Computed values

PBEsol on HSE06 geometries gives the point defect Hg_Al in α-alumina (+1 charge state, S = 1, near-C3 symmetry) a net spin on all the Al atoms of 0.00 electrons, a net spin on all the Hg atoms of 0.42 electrons and a net spin on all the O atoms of 1.58 electrons.
r2SCAN on HSE06 geometries predicts that Sc_Al-Zr_Al in AlN (aluminum nitride) (charge state 0, total spin 1/2, approximate point group C1) has a net spin on all the Al atoms of 0.14 electrons, a net spin on all the N atoms of 0.26 electrons, a net spin on all the Sc atoms of 0.29 electrons and a net spin on all the Zr atoms of 0.31 electrons.